DFT results

We ran PBE+D3(BJ) on TaHfSe₄ [P2/m] ([010]–[001] shear strain: +1.5%) and found that its average nearest-neighbour interatomic distance is 2.611 angstrom, its shortest bond length from Se to its first coordination sphere is 2.604 angstrom and its first-shell Se bond distance (max.) is 2.657 angstrom.
We ran DFT (PBE) on ordered W₀.₅Mo₀.₅N [P3m1] ([112̄0]–[11̄00] shear strain: +5.4%) and found that its average nearest-neighbour interatomic distance is 2.147 angstrom, its shortest bond length from W to its first coordination sphere is 2.119 angstrom and its first-shell W bond distance (max.) is 2.266 angstrom.
When Pt₂CuAl [P4/mmm] (+3% [110] uniaxial strain, lateral dimensions fixed) is calculated with DFT-LDA, the average nearest-neighbour interatomic distance is 2.643 angstrom, the shortest bond length from Pt to its first coordination sphere is 2.643 angstrom and the first-shell Pt bond distance (max.) is 2.859 angstrom.
We ran PBE+D3(BJ) on In2TeSe [R3m] (-4.5% biaxial strain in the (0001) plane, other dimensions held) and found that its average nearest-neighbour interatomic distance is 2.710 angstrom, its shortest bond length from Te to its first coordination sphere is 2.786 angstrom and its first-shell Te bond distance (max.) is 2.786 angstrom.
We ran DFT (PBEsol) on Y-123 (YBa₂Cu₃O₇) (under biaxial strain of -4.5% in the (010) plane, other dimensions fixed) and found that its average nearest-neighbour interatomic distance is 2.017 angstrom, its shortest bond length from Y to its first coordination sphere is 2.292 angstrom and its first-shell Y bond distance (max.) is 2.341 angstrom.
We ran DFT (PBE) on In₂MnFeO₆ [R3] (with the lattice vectors of Bi₂MnFeO₆) and found that its average nearest-neighbour interatomic distance is 2.070 angstrom and its average of the 6 shortest interatomic distances from the In site is 2.273 angstrom.
When a sheet of Bi2SbAsSe3Te3 (-2% biaxial strain in its plane) is calculated with DFT (PBEsol), the average nearest-neighbour interatomic distance is 2.802 angstrom, the z_max − z_min of the atomic positions is 7.432 angstrom, the shortest bond length from Bi to its first coordination sphere is 2.811 angstrom and the first-shell Bi bond distance (max.) is 3.235 angstrom.
We ran DFT (PBEsol) on AlB₃N₃P [Cm] (under biaxial strain of +3% in the (001) plane, other dimensions fixed) and found that its average nearest-neighbour interatomic distance is 1.592 angstrom, its shortest bond length from N to its first coordination sphere is 1.402 angstrom and its first-shell N bond distance (max.) is 1.611 angstrom.
When PdAu2InSn [P3m1] (on the lattice of CoAu2InSn) is calculated with DFT (PBE), the average nearest-neighbour interatomic distance is 2.726 angstrom and the average of the 6 shortest interatomic distances from the Pd site is 2.842 angstrom.
When GeSi4 [R-3m] (+3.6% shear strain between [11-20] and [1-100]) is calculated with DFT (PBEsol), the average nearest-neighbour interatomic distance is 2.352 angstrom, the shortest bond length from Ge to its first coordination sphere is 2.368 angstrom and the first-shell Ge bond distance (max.) is 2.402 angstrom.
We ran DFT (PBEsol) on NbTi [Cmmm] (with the lattice vectors of NbMn) and found that its average nearest-neighbour interatomic distance is 2.551 angstrom and its average of the 14 shortest interatomic distances from the Ti site is 2.810 angstrom.
We ran DFT (PBEsol) on Sc₂YN₃ [P3̄m1] (with the lattice vectors of Sc₂InN₃) and found that its average nearest-neighbour interatomic distance is 2.248 angstrom and its average of the 6 shortest interatomic distances from the Y site is 2.330 angstrom.